Simulation summary

Calculations on ClNSr2 (space group R-3m, #166) (300 K) with r²SCAN yield a phonon frequency below which 50% of the heat is carried for a grain size of 100 nm of 85 cm-1 and a phonon frequency below which 90% of the heat is carried for a grain size of 100 nm of 152 cm-1. Calculations on B6BrCs3H12Se4 (space group P6_3mc, #186) (300 K) with r²SCAN yield a phonon frequency below which 50% of the heat is carried for a grain size of 100 nm of 27 cm-1 and a phonon frequency below which 90% of the heat is carried for a grain size of 100 nm of 53 cm-1. With r²SCAN+U+rVV10, we obtain for Cl8Ga2Ni (space group C2/c, #15) (300 K) a κ_lat (a axis) of 1.0 W/(m·K), a κL along b of 0.54 W/(m·K) and a c-axis phonon thermal conductivity kph of 1.8 W/(m·K). Calculations on SZn (space group P3m1, #156) with r²SCAN yield a S11 + S12 at 0 K of 6.25 1/TPa, an elastic compliance S13 at 0 K of -1.89 1/TPa and an elastic compliance S33 at 0 K of 8.04 1/TPa. With r²SCAN+rVV10, we obtain for S4Ta (space group C2/c, #15) a volume per atom of 22.3 Å³/atom. With r²SCAN, we obtain for the O 1s core level of Mo3O8Zn2 (space group P6_3mc, #186) (reference: IrO2, in space group 136) a BE relative to the VBM of 529.48 eV, a chemical shift of the core level of -0.52 eV, a core-level shift excluding final-state screening of -1.51 eV and a screening contribution to the core-level shift of 0.99 eV. Calculations on CuSiF6 (space group P-1) with r²SCAN and HSE06 yield a frequency ω of the strongest infrared-active mode of 641 cm-1, an integrated intensity of the strongest infrared absorption band of 806 km/mol, a total integrated IR intensity of 2977 km/mol and a highest polar longitudinal optical phonon frequency of 910 cm-1. With r²SCAN, we obtain for Cl4Na2Pd (space group P4/ncc, #130) a specific heat at constant volume at 298 K of 0.557 J g⁻¹ K⁻¹. With r²SCAN+rVV10, we obtain for AsCuGa2Te2 (space group I-4m2, #119) a vibrational Helmholtz free energy at 50 K of 27 meV/atom, a vibrational Helmholtz free energy at 100 K of 22 meV/atom, a vibrational Helmholtz free energy at 200 K of 0.0 meV/atom, a vibrational Helmholtz free energy at 298 K of -34 meV/atom, a vibrational Helmholtz free energy at 600 K of -179 meV/atom and a vibrational Helmholtz free energy at 1000 K of -432 meV/atom. Calculations on Au2S3Sn (space group Cmc2_1, #36) with r²SCAN+rVV10 yield a volume per atom of 24.9 Å³/atom. Calculations on NbNi2ScSn2 (space group R3m, #160) with HSE06+SOC yield a S_undoped(300 K) of -384 uV/K, a S_undoped(600 K) of -230 uV/K and a S_undoped(900 K) of -171 uV/K. Calculations on CsMgH3 (space group R-3m) with r²SCAN yield a vibrational Helmholtz free energy at 50 K of 105 meV/atom, a vibrational Helmholtz free energy at 100 K of 102 meV/atom, a vibrational Helmholtz free energy at 200 K of 91 meV/atom, a vibrational Helmholtz free energy at 298 K of 75 meV/atom, a vibrational Helmholtz free energy at 600 K of -2 meV/atom and a vibrational Helmholtz free energy at 1000 K of -152 meV/atom. Calculations on Mg2S4SeZn3 (space group I-4m2, #119) with r²SCAN yield a n (E ⊥ c) of 2.205 and a refractive index for light polarized along the c axis of 2.173. Calculations on Ba2TiSe4 (space group P21/m) with r²SCAN and r²SCAN+rVV10 yield a highest polar longitudinal optical phonon frequency of 383 cm-1. Calculations on electrons in AlLaO3 (space group I4/mcm, #140) with HSE06+SOC yield a Seebeck coefficient α for a doping density of 1e+18/cm³ at 300 K of -400 uV/K, a Seebeck coefficient α for a doping density of 1e+19/cm³ at 300 K of -210 uV/K and a Seebeck coefficient α for a doping density of 1e+20/cm³ at 300 K of -65 uV/K. With r²SCAN+U, we obtain for Co2MgO8P2 (space group P2_1/c, #14) (300 K) a κ_lat (a axis) of 5.7 W/(m·K), a κL along b of 3.5 W/(m·K) and a c-axis phonon thermal conductivity kph of 5.6 W/(m·K).